Calculated properties

DFT-PBEsol gives LaTiSi₂(100) surface (Pmn2₁, orthorhombic) (5.6 Å thick film) an average nearest-neighbor distance of 2.604 Å, a film thickness t from the outermost nuclear positions of 4.333 Å and a smallest interatomic separation of 2.395 Å.
DFT-PBE gives a neutral As antisite on the Sn site in ZnSnAsSb (R3m, rhombohedral) (supercell size: 28 atoms, reference: pure elements) (remark: doubtful: it includes the strain energy of another functional's geometry) a defect formation enthalpy ΔHf of 0.5 eV.
DFT-PBE gives a neutral Te-site vacancy (next to 2 Lu and 4 Te) in a sheet of LuLaTe₆ (32-atom simulation cell) (remark: doubtful) a N(E) within ~0.4 eV of EF of 0.260 states/eV per atom.
HSE06@PBE predicts that a 2D sheet of β-MgCl₂ (4-layer stack) has an electron affinity χ of 2.0 eV.
DFT-r2SCAN gives RuTe₂(001) surface (Pa-3, cubic) (12.8 Å thick film) an average nearest-neighbor distance of 2.601 Å, a film thickness t from the outermost nuclear positions of 11.23 Å and a smallest interatomic separation of 2.522 Å.
DFT-PBE predicts that Pb₃CdSe₂Te₂ (R3m, rhombohedral) (remark: doubtful: it includes the strain energy of another functional's geometry) has a ΔEf of -0.5 eV atom⁻¹.
DFT-PBE gives a neutral Si-site vacancy (next to 1 Co, 3 Ni and 5 Ti) in Ti₂CoNiSi₂ (Pmn2₁, orthorhombic) (24-atom simulation cell) (remark: doubtful: the average over energy may be far from the value at the Fermi level itself, and can even change the other way) a N(E) within ~0.4 eV of EF of 0.832 states/eV per atom.
PET-OMat-S (machine-learned potential) predicts that the (001) surface of Ag4WO4 (I4/mmm) (4.8 Å film) has a specific surface energy of 0.2 J m-2.
LAK predicts that α-GeTe(11-20) surface (R3m, rhombohedral) (4.2 Å thick film) (remark: doubtful: it includes the strain energy of another functional's geometry) has a specific surface energy of 0.1 J m-2.
DFT (LDA) predicts that ilmenite-type LiAsO₃(11-20) surface (R-3, rhombohedral) (7.2 Å thick film) has an electron affinity χ of 5.1 eV.
BLYP gives rocksalt ZnO(110) surface (Fm-3m, cubic) (13.8 Å thick film) an ionization potential of 5.0 eV. Experiment gives ZnO (P63mc) an ionisation energy of 7.4 eV.
revPBE predicts that C substituting for N in TaNbN2 (P-6) (16.7% C) has a N(E) within ~0.4 eV of EF of 0.132 states/eV per atom.